DFT results

crystal, case, functional, remark, length of the shortest adsorbate-to-surface Co-Ni bond [angstrom], length of the shortest adsorbate-to-surface C-Ni bond [angstrom], largest-magnitude change in Co-C bond length on adsorption (signed) [angstrom], largest change in C–C bond distance upon adsorption [angstrom], largest-magnitude change in C-H bond length on adsorption (signed) [angstrom]
CoCp2 adsorbed on bare Ni(111), "non-dissociative adsorption, θ = 1.20 nm⁻²", r²SCAN+rVV10, "partly dissociated, with a bond stretched by over 18%", 2.29, 1.97, 2.633, 0.051, 0.027